Within r²SCAN, rhombohedral TiS2O8 in #146 is found to have a density-of-states mass of conduction electrons of 17 mₑ, an effective density of states at the conduction band edge at 300 K of 1.7e+21 cm⁻³, a ΔE to next CB of 0.00 eV, a valence-band hole effective mass of 18 mₑ, a hole DOS effective mass of 16 mₑ and a valence band effective density of states Nv at 300 K of 1.6e+21 cm⁻³.
Within HSE06, trigonal RbMnCrF6 (rubidium manganese chromium fluoride) in #149 is found to have a magnitude of the largest Mn magnetic moment within atomic spheres of 4.29 Bohr magnetons and a magnitude of the largest Cr magnetic moment within atomic spheres of 2.45 Bohr magnetons.
Rh2PdSn in P4/mmm was studied in r²SCAN, where its Fermi-level density of states g(EF) in the presence of SOC equals 0.89 per eV per atom.
Within r²SCAN, tetragonal ordered SrMg2Ge1.5Si0.5 in #115 is found to have a R at λ = 450 nm of 49 %, a R at λ = 550 nm of 39 %, a R at λ = 633 nm of 33 % and a R at λ = 650 nm of 32 %.